{"compound": "BeCd₅SSe₅", "space_group": "P3m1", "method": "PBEsol", "hole eff. mass (directional harmonic avg.) [mₑ]": 0.228, "median of the optical transition energies [eV]": 4.788}
{"compound": "Ba₃SSe₂", "space_group": "Immm", "method": "r²SCAN", "hole eff. mass (directional harmonic avg.) [mₑ]": 0.565}
{"compound": "C7H8S", "space_group": "P21", "method": "LDA", "hole eff. mass (directional harmonic avg.) [mₑ]": 5.056}
{"compound": "Ga₆ScAs₇", "space_group": "R3m", "method": "r²SCAN", "hole eff. mass (directional harmonic avg.) [mₑ]": 0.220}